Computed values

compound  space group  case  theory  remark  result  experiment
Au1 Pd1  R-3m, no. 166  -  EAM (force field)  -  average volume per atom 15.8 Å³ per atom  -
Ni1 O3 Pt1  R-3, no. 148  -  DFT (r2SCAN)  doubtful  directionally averaged hole effective mass (harmonic mean) 3.099 m_0  -
FeZnPb2O6  R3  +3% uniaxial strain along [0001], other dimensions held  DFT (r2SCAN)  -  net spin moment 0.41 μ_B/atom  -
Bi1 I6 K1 Mg1  P312, no. 149  biaxial ε∥ = +1.5%, (0001) plane  DFT (r2SCAN)  -  average volume per atom 44.8 Å³ per atom  -
Co2 Ge1 Ru2 Si1  P4mm, no. 99  -  rev-vdW-DF2+SOC  -  net spin moment 0.35 μ_B/atom  -
Hf2 S1 Se1  P-3m1, no. 164  -  MACE-MPA-0 (machine-learned potential)  -  ΔEf -1.23 eV/atom  -
Al1 Au1 Se2  R3m, no. 160  -  hybrid DFT (HSE06)  doubtful: it includes the strain energy of another functional's geometry  ΔEf -0.45 eV/atom  -
Sb1 Se1 U1  P4/nmm, no. 129  -  DFT-PBEsol  -  DOS within ~0.2 eV of EF 2.083 states/eV per atom; spin polarization ratio near the Fermi energy 83.36 %; GH 39.79 GPa; modulus of elasticity (Hill average) 102.7 GPa; elastic stiffness c11 129.8 GPa; elastic stiffness c12 109.4 GPa  -
Hf3Pt2PdAl3  P-62m  -  DFT-PBEsol  -  bulk elastic modulus 168 GPa  -
S1 Zn1  P3m1, no. 156  biaxial ε∥ = -2%, (10-10) plane  DFT (r2SCAN)  -  directionally averaged hole effective mass (harmonic mean) 0.439 m_0; energy difference ΔE with respect to the unstrained lattice 7.381 meV/atom; direction-averaged in-plane stress σip (positive for tension) -2.959 GPa  unstrained S1 Zn1 (phase not stated): hole mass = 0.59 m_e
Al6 As1 N4 P1  P3m1, no. 156  -  DFT (r2SCAN)  -  elastic stiffness c33 253.7 GPa; elastic stiffness c44 57.36 GPa; Poisson's ratio (Hill) 0.287; Vickers hardness (empirical model) 10.35 GPa; vL (polycrystal) 8.319 km/s; polycrystalline shear wave velocity 4.545 km/s  -
Ag4 Li1  Immm, no. 71  -  HSE12  -  average volume per atom 17.3 Å³ per atom  -
Ba2 Nb5 O9  P4/mmm, no. 123  -  DFT (LDA)  -  DOS within ~0.4 eV of EF 0.213 states/eV per atom  -
Ga4 S2 Se1 Te1  -  two-dimensional (2D) nanosheet, uniaxial ε = +0.75% along the shortest lattice translation  DFT-PBEsol  -  in-plane lateral strain -0.186 %  -
Nb1 Rh6 Ta1  P4/mmm, no. 123  biaxial ε∥ = -4.5%, (001) plane  AM05  -  DOS within ~0.2 eV of EF 0.595 states/eV per atom  -
BeMnSe2  I-42d  -  SevenNet-0 (machine-learned potential)  -  lowest ω_opt(Γ) (< 0 if imaginary) 68.16 cm^-1  -
Ag1 Cu1 Sn1 Te3  P2_1/m, no. 11  +1.6% axial strain in the [100] direction  SevenNet-l3i5 (machine-learned potential)  -  average volume per atom 27.3 Å³ per atom  -
As1 Ca1 H1 Mn1  P4/nmm, no. 129  at 15 gigapascals  hybrid DFT (HSE06)  -  DOS within ~0.2 eV of EF 0.182 states/eV per atom; spin polarization ratio near the Fermi energy -30.75 %; maximum site-projected spin moment 2.649 μ_B  -
Sc2HfO  P63/mmc  -  MACE-MPA-0 (machine-learned potential)  -  elastic stiffness c44 56.78 GPa; Poisson's ratio (Hill) 0.261; vL (polycrystal) 5.506 km/s; polycrystalline shear wave velocity 3.134 km/s; θD^el 402.6 K  -
Bi1 Cu3 Te4  I-42m, no. 121  -  DFT-PBEsol  -  average volume per atom 27.9 Å³ per atom  -
O6 Pb1 Sn1 Ti2  Amm2, no. 38  -  SevenNet-l3i5 (machine-learned potential)  -  bulk elastic modulus 56 GPa  -
Mn1 Pd6 Rh1  Fmmm, no. 69  fixed MnRhNi6 cell  DFT-PBEsol  doubtful  DOS within ~0.2 eV of EF 1.172 states/eV per atom  -
Ge2 S8 Si1 Sn1  P-4, no. 81  -  MACE-MPA-0 (machine-learned potential)  -  ΔEf -0.40 eV/atom  -
Hg4 S3 Te3 Zn2  P3m1, no. 156  -  DFT-PBEsol  -  ρ 7.062 g/cc; nearest-neighbor distance averaged over all atoms 2.503 Å; a-axis lattice constant 4.279 Å; mean distance d_avg of the 4 nearest atoms from the Hg site 2.661 Å  -